| Formula | Space group | Method | Remark | Result |
|---|---|---|---|---|
| BiTiTeO6 | P-31c | r2SCAN shifted to the HSE06 gap | - | direct absorption onset at α = 10 μm⁻¹ 0.97 eV; direct contribution to the absorption coefficient at 589 nm 48 per μm; η_max of an ideal 0.5 μm thick solar cell (direct transitions only) 12.2 % |
| TiRh2Zn | P4/mmm | DFT (r2SCAN) | - | R at λ = 450 nm 49 %; R at λ = 550 nm 50 %; R at λ = 633 nm 54 %; R at λ = 650 nm 54 % |
| LuFe2Si2 | I4/mmm | DFT (r2SCAN) | - | number of 5d electrons per lutetium atom in filled states 2.4; normalized first moment of the occupied Lu 5d projected density of states about E_F -3.23 eV; number of 4f electrons per lutetium atom in filled states 14; normalized first moment of the occupied Lu 4f projected density of states about E_F -4.69 eV; number of 3d electrons per iron atom in filled states 6.8; normalized first moment of the occupied Fe 3d projected density of states about E_F -2.84 eV |
| PdAu2F8 | C2/m | hybrid DFT (HSE06) | - | computed direct gap E_g^dir 1.56 eV; computed band-gap energy (incl. SOC) 1.32 eV |
| Cs8AuI3Br4 | R-3m | r2SCAN+rVV10 | - | mean atoms-in-molecules (AIM) basin volume for Cs 41.5 Å^3; mean atoms-in-molecules (AIM) basin volume for Au 55.0 Å^3; mean atoms-in-molecules (AIM) basin volume for I 62.3 Å^3; mean atoms-in-molecules (AIM) basin volume for Br 49.2 Å^3 |
| PtAgAu3 | C2/c | DFT (r2SCAN) | - | optical dielectric constant (real part, 633 nm) -6.6; imaginary part of the dielectric function at 633 nm 14 |
| Th2TiN4 | Cmce | DFT (r2SCAN) | - | energy separation ΔE to the next valence band 0.01 eV |
| Ag3Ga2Sn2 | P-1 | DFT (r2SCAN) | - | E_f 0.12 eV atom⁻¹ |
| Nb2PtGa3 | P63/mmc | DFT (r2SCAN) | - | density of states at the Fermi energy including spin-orbit interaction 0.25 per eV per atom |
| NbPt5 | Cmmm | DFT (r2SCAN) | metallic, and in good metals electrons carry most of the heat | ratio of bulk to shear moduli (K/G) 2.97; speed of sound (longitudinal) 4.47 km s⁻¹; shear sound velocity 2.16 km s⁻¹; average speed of sound 2.43 km s⁻¹; Debye characteristic temperature 289 K; κ_L,min 0.78 W/m·K |
| RbKHgCl4 | P21/m | r2SCAN+rVV10 | - | V_zz(Rb) -1.91 ×10²¹ V/m²; EFG asymmetry parameter η at the Rb site 0.37; abs(C_Q) for Rb 6.17 MHz; highest nuclear quadrupole resonance frequency of rubidium 3.15 MHz; V_zz(K) -1.05 ×10²¹ V/m²; EFG asymmetry parameter η at the K site 0.70 |
| LiAg2NbSe4 | P-42m | r2SCAN+rVV10 | - | ratio of bulk to shear moduli (K/G) 2.28; speed of sound (longitudinal) 2.53 km s⁻¹; shear sound velocity 1.33 km s⁻¹; average speed of sound 1.49 km s⁻¹; Debye characteristic temperature 145 K; κ_L,min 0.31 W/m·K |
| GaSiTe | R-3m | r2SCAN+rVV10 | - | ratio of bulk to shear moduli (K/G) 1.43; speed of sound (longitudinal) 3.82 km s⁻¹; shear sound velocity 2.30 km s⁻¹; average speed of sound 2.54 km s⁻¹; Debye characteristic temperature 253 K; κ_L,min 0.53 W/m·K |
| AlRhF6 | R-3 | r2SCAN shifted to the HSE06 gap | - | static refractive index n(0) 1.61; ε_∞ 2.59; 589 nm refractive index 1.63; long-wavelength birefringence 0.013; birefringence at a wavelength of 589 nm 0.016; Abbe's number 44 |
| Sc6BiP2Te3 | C2/m | DFT (r2SCAN) | - | V_zz(Bi) 8.39 ×10²¹ V/m²; EFG asymmetry parameter η at the Bi site 0.11; abs(C_Q) for Bi 85.6 MHz; highest nuclear quadrupole resonance frequency of bismuth 14.3 MHz; V_zz(P) -0.89 ×10²¹ V/m²; EFG asymmetry parameter η at the P site 0.11 |
| BaAuF6 | P-1 | DFT (r2SCAN) | - | volume 14.7 A^3/atom |
| Tl2Mn2SbSe6 | C2/m | r2SCAN+rVV10 | - | DOS at the Fermi level 0.37 per eV per atom |
| BaIrP | P213 | DFT (r2SCAN) | - | PDOS(E_F) of barium 5d orbitals per eV per atom of Ba 0.19; PDOS(E_F) of iridium 5d orbitals per eV per atom of Ir 0.33; PDOS(E_F) of phosphorus 3p orbitals per eV per atom of P 0.24 |
| C16H12BrNO2 | P-1 | hybrid DFT (HSE06) | - | computed direct gap E_g^dir 3.79 eV; computed band-gap energy (incl. SOC) 3.74 eV |
| PdPtAgSb | F-43m | DFT (r2SCAN) | - | average Bader charge of Pd -0.19 e; average Bader charge of Pt -0.62 e; average Bader charge of Ag 0.17 e; average Bader charge of Sb 0.63 e |
| Ba2Ag7Zn | P-4m2 | DFT (r2SCAN) | - | shortest Ag–Ag bond length 2.71 angstrom; Ag–Zn nearest-neighbor distance 2.71 angstrom; Ba–Ag nearest-neighbor distance 3.61 angstrom |
| strontium yttrium ruthenate (Sr2YRuO6) | Fm-3m | DFT (r2SCAN) | - | average Bader charge of Sr 1.65 e; average Bader charge of Y 2.18 e; average Bader charge of Ru 2.19 e; average Bader charge of O -1.28 e |
| Sc6MoSb2 | P-62m | DFT (r2SCAN) | - | E_f -0.60 eV atom⁻¹ |
| SrY2Ir2 | I4/mmm | DFT (r2SCAN) | - | mean ε2 over 800–2500 nm (interband only, no Drude term) 24 |